| Formula | Space group | System | Method | Remark | A_iso(¹⁷⁷Hf) [MHz] | Axial part (A∥ − A_iso)/2 of the ¹⁷⁷Hf hyperfine tensor [MHz] |
|---|---|---|---|---|---|---|
| monoclinic HfO2 | P21/c | Si on Hf's site next to interstitial O, charge -1, spin 1/2, about C1 symmetry, nucleus: Hf with 8 O at 2.06 to 2.37 Å, 2.16 Å from the atom with the most spin | PBEsol on HSE06 geometries | this charge is never the stable one; the isotropic part lacks core polarization | -15.4 | -0.45 |